Simulation summary

formula; case; theory; remark; result
wurtzite Ga0.75Sc0.25N alloyed with La at 2.08% of the cation sites; σ = 0, monodomain, single SQS configuration, Ga35Sc12LaN48; PBEsol; not checked against measurements; "elastic constant C11 274 GPa; elastic constant C12 133 GPa; elastic constant C13 114 GPa; elastic constant C33 246 GPa; elastic constant C44 71 GPa"
polar orthorhombic HfO2 (space group 29) with cation-site Fe at 6.25% and compensating O vacancies on 1.56% of the O sublattice; σ = 0, Hf30Fe2O63 SQS (one configuration), monodomain, direction 1 = longest axis, direction 3 = +P defined from the fluorite structure; HSE06; not checked against measurements; "elastic constant C11 317 GPa; elastic constant C22 393 GPa; elastic constant C33 396 GPa; elastic constant C23 121 GPa; elastic constant C13 82 GPa; elastic constant C12 114 GPa"
Al–Ge co-doped polar o-phase HfO2 (Pca2_1) with Al on 12.5% and Ge on 6.25% of cation sites, compensated by vacancies on 3.12% of O sites; σ = 0, Hf26Al4Ge2O62 SQS (one configuration), monodomain, direction 1 = longest axis, direction 3 = +P defined from the fluorite structure; r²SCAN+rVV10; "not checked against measurements; the polar phase is strongly distorted"; "elastic constant C11 278 GPa; elastic constant C22 377 GPa; elastic constant C33 373 GPa; elastic constant C23 132 GPa; elastic constant C13 88 GPa; elastic constant C12 122 GPa"
polar orthorhombic (Pca21) Hf0.5Zr0.5O2; (111) film at +2% biaxial strain, one quasi-random Hf16Zr16O64 cell, single domain, axis 1 the long one and 3 along the polarization as counted from fluorite; LDA; not checked against measurements; "elastic constant C11 359 GPa; elastic constant C22 391 GPa; elastic constant C33 382 GPa; elastic constant C23 124 GPa; elastic constant C13 106 GPa; elastic constant C12 135 GPa"
Pca21 Sr:ZrO2 (6.25% Sr on the cation sublattice, 3.12% compensating V_O on the O sublattice, dopants filling adjacent (001) cation planes in sequence); fully relaxed Zr30Sr2O62 supercell, single-domain, x_1 along the long axis and x_3 along P, with P referenced to fluorite; LDA; not checked against measurements; "elastic constant C11 363 GPa; elastic constant C22 357 GPa; elastic constant C33 370 GPa; elastic constant C23 131 GPa; elastic constant C13 134 GPa; elastic constant C12 165 GPa"
polar orthorhombic ZrO2 (space group 29) with cation-site Ga at 12.5% and compensating O vacancies on 3.12% of the O sublattice; (001) film, 0% biaxial strain, Zr28Ga4O62 SQS cell, single domain, axis 1 = long axis, axis 3 ∥ P (fluorite reference); PBEsol; "not checked against measurements; the polar phase is strongly distorted"; "elastic constant C11 273 GPa; elastic constant C22 349 GPa; elastic constant C33 357 GPa; elastic constant C23 125 GPa; elastic constant C13 98 GPa; elastic constant C12 123 GPa"
La–Al co-doped polar o-phase ZrO2 (Pca2_1) with La on 3.12% and Al on 3.12% of cation sites, compensated by vacancies on 1.56% of O sites; σ = 0, Zr30LaAlO63 SQS (one configuration), monodomain, direction 1 = longest axis, direction 3 = +P defined from the fluorite structure; PBEsol; not checked against measurements; "elastic constant C11 338 GPa; elastic constant C22 330 GPa; elastic constant C33 325 GPa; elastic constant C23 106 GPa; elastic constant C13 100 GPa; elastic constant C12 130 GPa"
wurtzite GaN alloyed with Sc at 25% of the cation sites; σ = 0, monodomain, single SQS configuration, Ga36Sc12N48; PBEsol; not checked against measurements; "elastic constant C11 286 GPa; elastic constant C12 136 GPa; elastic constant C13 116 GPa; elastic constant C33 256 GPa; elastic constant C44 76 GPa"